| Crystal | Case | Theory | Remark | Energy to add oxygen from O2 to the adsorbate-free film as peroxide, per added atom (negative if downhill) [eV] | IP − IP_bare (each from the bulk valence band edge and averaged over both faces) [eV] |
|---|---|---|---|---|---|
| antipolar o-ZrO2 (100) film (Pbca, freestanding, 6 cation layers thick) | indexed on a 10.1 × 5.3 × 5.1 Å cell, with 2 × (O added as a peroxide) on each face per 27 Å² cell | one-shot HSE06 on r2SCAN+rVV10 orbitals and geometries | not checked against measurements; the bare film is only metastable | 0.283 | 1.67 |